gas-phase reaction Nb(NtBu)Et3 → Nb(NtBu)Et2 + Et
functional: PBE0-D3(BJ)
initial-state Nb-C bond length for the ligand that is lost: 2.167 Å
cumulative Wiberg-Mayer bond order of the leaving ligand to the remaining fragment: 0.85
relaxed stretching force constant of the bond being broken: 192 N/m
q_Bader(leaving ligand) in the reactant: -0.47 e
electronic dissociation energy to unrelaxed fragments: 330 kJ mol⁻¹